V_O near the interface of m-HfO2 (001) over amorphous SiO2, m-HfO2, 2.6 Å from interface 2, 4×Hf coordination; HSE06 (remark: one site in one model; this method missed its lab check); unrelaxed (vertical) level for charge +2→+1, measured up from the VBM of monoclinic HfO2 5.24 eV; relaxation energy after the vertical transition from charge +2 to +1 1.41 eV; unrelaxed (vertical) level for charge +1→+2, measured up from the VBM of monoclinic HfO2 2.37 eV; relaxation energy after the vertical transition from charge +1 to +2 1.46 eV; ΔQ (+2/+1) 4.8 amu^½ Å